Calculated properties

| Compound | Symmetry | System | Functional | Remark | Highest zone-center phonon [cm⁻¹] |
|---|---|---|---|---|---|
| Fr2WOCl5 | I4mm, #107 | biaxial ε_∥ = +2%, (001) plane | r2SCAN meta-GGA | without LO-TO splitting | 974 |